Calculated properties

Q: What does r2SCAN+rVV10 give for Sr10In2N3 (space group C2/m, no. 12)?
A: The nearest neighbours (Sr–N) is 2.52 Å and the nearest neighbours (Sr–In) is 3.60 Å.

Task: estimate the r²SCAN result for YRhInGa4 (space group P4/mmm, no. 123).
Answer: plasma frequency 4.95 eV, rms Fermi velocity 8.40 ×10⁵ m/s, resistivity times mean free path 17.6 ×10⁻¹⁶ Ω m², lowest plasma frequency 4.13 eV, highest plasma frequency 5.31 eV and resistivity times mean free path along best axis 15.2 ×10⁻¹⁶ Ω m²

Q: What does r2SCAN+rVV10 give for Y8Si3Te3Se (space group R-3m, no. 166)?
A: The states at Fermi level with spin-orbit coupling is 0.37 per eV per atom.

Q: What does r²SCAN give for Ti4MoRh3 (space group I4/mmm, no. 139)?
A: The interband ε2 (3 eV) is 22 and the interband ε2 (5 eV) is 12.